First-principles data

compound  space group  theory  mismatch between 17 × 10⁻⁶/K and the mean linear thermal expansion at 300 K by HSE06 [10⁻⁶/K]
w-AlN  -  derived from first-order quasi-harmonic phonons in HSE06 (with r2SCAN's k-mesh correction)  14.09
zinc-blende AlAs  F-43m  derived from first-order quasi-harmonic phonons in HSE06 (with r2SCAN's k-mesh correction)  12.95